Ru2YSi2 [I4/mmm] / PBEsol / electrical resistivity of a square nanowire 8 nm wide at room temperature 20.6 uOhm cm
LiNaSb2Te4 [R-3m] / r2SCAN, of the electrons alone, at long wavelengths / RI 3.907 / double refraction 1.298
InS2H [Pmn21] / a fit to the RPA's screening (on r2SCAN's bands) / inverse screening length 1.25 Å⁻¹
ZnCuZr2 [Fm-3m] / PBEsol / net magnetization 0.0 μ_B/atom
PtBaSb [P-6m2] / r2SCAN+rVV10 / lowest of the three principal plasma energies 1.66 eV / flat-surface absorptance averaged over the solar spectrum 51 % / plasmonic quality factor −ε_1/ε_2 at 1064 nm 0.00 / optical reflectivity at a wavelength of 1064 nm 45 % / daylight transmittance at a film thickness of 10 nm 55 % / reflectance difference between polarizations at 1064 nm 29 points
Hf2Se [P63/mmc] / r2SCAN+rVV10 / hyperbolic window width ΔE 0.00 eV / C*_ab 2 / CIE L* 73 / a* (+ red, − green) -1 / colour coordinate b* 1 / lowest of the three principal plasma energies 1.55 eV
CuLiSi [P-3m1] / r²SCAN / heat of formation -0.1 eV per atom
Li2HfCl6 [C2/m] / r2SCAN+rVV10 (remark: without LO-TO splitting) / highest-frequency Γ mode without LO–TO splitting 332 1/cm
LiBCl4 [P-42c] / r2SCAN+rVV10 / atomic volume 22 Å³/atom
Li2Cd2Zn [R-3m] / r²SCAN / volumetric mass density 5.90 g/cm^3 / ΔE vs. competing phases 25 meV/atom / cohesive energy 1.56 eV per atom / DOS at the Fermi level 0.27 per eV per atom
SnGeO4 [I-4] / HSE06 / computed lowest direct bandgap 4.93 eV / volumetric mass density 3.62 g/cm^3 / ΔE vs. competing phases 182 meV/atom
SmRbSe2 [R-3m] / perturbation theory (PBEsol) / electronic dielectric constant supplied to AMSET 5.8
NbTi4N5 [I4/m] / anisotropic Eliashberg theory in r2SCAN / r2SCAN superconducting critical temperature from the anisotropic Eliashberg equations 15.9 K
YCd2AuS4 [P-3m1] / r2SCAN+rVV10 / net magnetization 0.0 μ_B/atom
Hg6Er2Ca [P6/mmm] / a learned potential, quasi-harmonic to first order, on a structure that the potential relaxed and DFT didn't / α_L (directional avg., 300 K, ML potential) 21.9 ×10⁻⁶ K⁻¹ / Grüneisen parameter γ at room temperature (MLIP) 2.47 / MLIP-predicted isochoric thermal pressure coefficient at room temperature 4.37 MPa/K / α_a(300 K) from a machine-learned interatomic potential 7.0 ×10⁻⁶ K⁻¹ / MLIP-predicted axial thermal expansion coefficient α_b at room temperature 7.0 ×10⁻⁶ K⁻¹ / linear thermal expansion coefficient α_c at room temperature calculated with a machine learning interatomic potential 51.8 ×10⁻⁶ K⁻¹
YbCuAs [P63/mmc], U: 5, valence: 2 / r2SCAN+U, with Yb²⁺ and U = 5 eV / uppermost filled 4f level position calculated with r2SCAN + Hubbard U -1.4 eV
TaTlO2I2 [Amm2] / r2SCAN+rVV10 / net magnetization 0.0 μ_B/atom
AlS2H [Pm] / r2SCAN+D4 / volumetric mass density 1.96 g/cm^3
La2Rh2Au [Cmmm] / r²SCAN / α²F-weighted log-average phonon energy from r2SCAN 6.8 meV / defect-free London length λ_L with the r2SCAN functional 66 nm / coherence length ξ of the defect-free superconductor calculated with the r2SCAN functional 260 nm / Fermi-surface variation of the superconducting energy gap Δ calculated with r2SCAN 129 % / twice the first moment of the Eliashberg function α²F(ω) 53 meV²
Bi4BaGeI4 [P2/m] / r2SCAN+rVV10 / atomic volume 41 Å³/atom
ZnLi2GeO4 [I-4m2] / HSE06 / computed lowest direct bandgap 4.96 eV
SrCsAs [P-62m], element: Sr / PET-OMAD, harmonic (on a structure that the potential relaxed and DFT didn't) / lowest Γ-point optical phonon frequency from a machine-learned potential (negative if imaginary) 40 1/cm / ω_max(Γ) (MLIP, no LO-TO splitting) 148 1/cm / MLIP-predicted frequency of the softest cell-doubling mode (negative for an unstable mode) 8 1/cm / imaginary soft-mode frequency from an ML potential (most negative value, 0 if none) 0 1/cm / highest phonon wavenumber calculated with a machine-learning force field 174 1/cm / MLIP-predicted mean phonon wavenumber 82 1/cm
CaLi2C6P [R3m] / r2SCAN+rVV10, from the optical spectrum / ħω_p (Drude) 4.14 eV
Mo2C [P-31m] / r²SCAN / atomic volume 12 Å³/atom